{"formula": "amorphous 62.5ZnO-23.9SnO₂-7.4Ga₂O₃-6.2Al₂O₃ (mol%)", "xc": "r2SCAN+rVV10", "remark": "a learned potential made the glass", "minimum thermal conductivity at 300 K (Cahill-Pohl model) [W/m·K]": 0.99, "high-temperature limit of the Cahill-Pohl minimum thermal conductivity [W/m·K]": 1.1, "longitudinal wave velocity [km/s]": 5.17, "shear-wave velocity V_S [km/s]": 2.67}
{"formula": "amorphous Sb34As22Se44", "xc": "r2SCAN+rVV10", "remark": "a learned potential made the glass; its conductivities tend to be high", "minimum thermal conductivity at 300 K (Cahill-Pohl model) [W/m·K]": 0.27, "high-temperature limit of the Cahill-Pohl minimum thermal conductivity [W/m·K]": 0.28, "longitudinal wave velocity [km/s]": 2.30, "shear-wave velocity V_S [km/s]": 1.24}